At the DFT-r2SCAN level, an O atom (bonded to 2 In, 1 Ga and 1 Zn; 3.56 Å from the defect) at interstitial H (charge -1; as H on metal; nearest metals Ga at 1.7 Å, Ga at 1.8 Å, Ga at 2.5 Å, In at 2.8 Å and Ga at 3.2 Å) in amorphous InGaZnO4 (cooled at 270 K/ps) (remark: such values missed their lab check; a learned potential made the glass; usually not the lowest form at this charge; includes a lasting rearrangement of the glass) shows a ¹⁷O QCC (C_Q) of -3.37 MHz and a quadrupolar asymmetry parameter η$_{Q}$ of 0.80.